{"formula": "(001) SrSi2B2O8 surface", "sg": "Pnma, no. 62", "case": "terminated by 2 O over SrB2O", "xc": "r²SCAN", "outer atoms move out from slab middle (O) [Å]": 0.04}
{"formula": "Co3B", "sg": "Pnma", "case": "dilute Si solute", "xc": "r²SCAN", "remark": "it replaces Co; with a chemical potential of 0.0 eV for the replaced atom", "heat of solution from its element [eV]": -0.11}
{"formula": "ZnS", "sg": "P3m1", "case": "(10-10) surface, ending in Zn3S3 over Zn3S3, from the bulk band edges", "experiment": "ZnS (phase not stated): electron affinity 3.9 eV (300 K)", "xc": "r²SCAN", "electron affinity [eV]": 3.80}
{"formula": "ordered Mg0.5Zn0.5Se", "sg": "Pmn2_1, no. 31", "case": "Li at the Mg position (Li_Mg)", "xc": "r2SCAN+rVV10 with HSE06 band edges", "remark": "further charges may be stable", "zero phonon line (electron capture at charge 0) [eV]": 2.44, "relaxation energy (electron capture at charge 0) [eV]": 0.49, "mean phonon energy (electron capture at charge 0) [meV]": 30, "lower bound on the Huang Rhys factor (electron capture at charge 0)": 16.6, "classical barrier to nonradiative capture (electron capture at charge 0) [eV]": 1.94, "emission peak if radiative (electron capture at charge 0) [eV]": 1.95}
{"formula": "molybdenite (moly disulfide)", "sg": "P6_3/mmc, no. 194", "case": "Ti–vacancy defect pair (Ti_Mo–V_Mo)", "xc": "HSE06", "net spin moment (charge -1) [μB]": 1}
{"formula": "CaAg2O4", "sg": "I4_1/a, no. 88", "case": "H interstitial defect (H_i), in equilibrium with the host's decomposition products", "xc": "r2SCAN with HSE06 band edges", "remark": "further charges may be stable", "formation energy with Fermi level at valence band top (charge +1) [eV]": -0.78}
{"formula": "NaTa3O8", "sg": "Ibam, no. 72", "case": "Gd at the Na position (Gd_Na)", "xc": "HSE06", "remark": "further charges may be stable; 4f levels left out", "transition level above valence band (+2/+1) [eV]": 4.19, "transition level below conduction band (+2/+1) [eV]": 0.04, "transition level above valence band (+1/0) [eV]": 4.22, "transition level below conduction band (+1/0) [eV]": 0.01}
{"formula": "La0.5Bi0.5VO4", "sg": "I41/amd", "case": "random alloy", "xc": "HSE06", "calculated band gap with spin-orbit coupling [eV]": 4.18}
{"formula": "Ca3Cu2Al7", "sg": "R-3m", "case": "neutral Cu vacancy, Cu-rich", "xc": "r²SCAN", "unrelaxed formation energy [eV]": 0.98, "change of net moment [μB]": 0.0}
{"formula": "HfZrO4", "sg": "Pc", "case": "Si on Hf's site next to interstitial O, an ordered alloy", "xc": "r²SCAN", "remark": "some electrons of Si_Hf–O_i(-4) may be the host's own; Si_Hf–O_i(-4) may not be converged; some electrons of Si_Hf(-2) may be the host's own", "binding energy (positive if they attract) (Si_Hf(-2) + O_i(-2) → Si_Hf–O_i(-4)) [eV]": 0.23}
{"formula": "delafossite silver aluminium oxide", "sg": "R-3m, no. 166", "case": "C at the O position (C_O), in equilibrium with the host's decomposition products", "xc": "r2SCAN with HSE06 band edges", "formation energy with Fermi level at valence band top (charge +4) [eV]": 8.70, "formation energy with Fermi level at valence band top (charge +3) [eV]": 9.18, "formation energy with Fermi level at valence band top (charge +2) [eV]": 9.18, "formation energy with Fermi level at valence band top (charge +1) [eV]": 8.68, "formation energy with Fermi level at valence band top (charge 0) [eV]": 9.60, "formation energy with Fermi level at valence band top (charge -1) [eV]": 11.92}
{"formula": "SrO2 (strontium dioxide)", "sg": "C2/c, no. 15", "case": "F at the O position (F_O), in equilibrium with the host's decomposition products", "xc": "r2SCAN with HSE06 band edges", "formation energy with Fermi level in mid gap [eV]": 0.46}
{"formula": "SrBr2 (strontium dibromide)", "sg": "Pnma, no. 62", "case": "(101) surface plane, terminated by a half layer of Br over Sr", "xc": "r2SCAN+rVV10", "filled surface states above valence top [eV]": 0.17, "tensile surface stress averaged over directions [N/m]": 0.3}
{"formula": "BaBiBS4", "sg": "C2/m", "case": "La on Ba's site", "xc": "r2SCAN with HSE06 band edges", "remark": "further charges may be stable", "transition level above valence band (+2/+1) [eV]": 0.71, "transition level below conduction band (+2/+1) [eV]": 2.07}
{"formula": "(114) AgAl3As2Te2 surface", "sg": "P-4m2, no. 115", "case": "terminated by AlAsTe over AgAl", "xc": "r2SCAN+rVV10", "empty surface states below conduction bottom [eV]": 0.32, "tensile surface stress averaged over directions [N/m]": 0.7}
{"formula": "LuTiO3", "sg": "Cc", "case": "(310) surface, ending in Ti2O3 over 2 O and O and, on the other side, ending in Ti2O3 over 2 O and TiO", "xc": "r2SCAN+U", "mean surface energy [J/m²]": 0.98, "mean tensile surface stress averaged over directions [N/m]": 0.8}
{"formula": "AlSnSbO6", "sg": "No. 163", "case": "substitutional dysprosium on the tin site", "xc": "r2SCAN with HSE06 band edges", "remark": "further charges may be stable", "emission width at 300 K (electron capture at charge 0) [eV]": 0.66}
{"formula": "(001) ordered Ta0.2Nb0.8Mo surface", "sg": "P4/mmm, no. 123", "case": "terminated by Mo over Ta and, on the other side, terminated by Nb over Mo, Nb, Mo, Nb, Mo and Nb", "xc": "r²SCAN", "mean surface energy [J/m²]": 3.43, "mean tensile surface stress averaged over directions [N/m]": 2.1}
{"formula": "RbKS", "sg": "Pnma", "case": "K on Rb's site, in the growth that favours it most", "xc": "r2SCAN+rVV10 with HSE06 band edges", "formation energy with Fermi level at valence band top (charge 0) [eV]": 0.02}
{"formula": "spinel zinc gallium oxide", "xc": "r2SCAN with HSE06 band edges", "p type limit above valence band [eV]": 2.04, "n type limit below conduction band [eV]": -0.42}
{"formula": "monoclinic dibarium titanate", "case": "O monovacancy (V_O), site 4e, (x, y, z) = (0.33, 0.24, 0.81), μ limit with the lowest defect E_form", "xc": "r2SCAN with HSE06 band edges", "remark": "further charges may be stable", "formation energy with Fermi level in mid gap [eV]": -0.97}
{"formula": "In2TiO5", "sg": "Pnma", "case": "Ti on In's site, site 4c at 0.17 0.25 0.74", "xc": "DD-RSH-CAM", "remark": "further charges may be stable", "transition level above valence band (+1/0) [eV]": 3.56, "transition level below conduction band (+1/0) [eV]": 0.95}
{"formula": "(001) Ca4ScZn5 surface", "sg": "P4/mmm, no. 123", "case": "terminated by Ca over Zn", "xc": "r²SCAN", "work function [eV]": 3.20}
{"formula": "Ba2LaMoO6", "sg": "C2/m", "case": "(31-1) surface, ending in O over O and O, from the bulk band edges", "xc": "r2SCAN+U", "ionization potential [eV]": 3.91}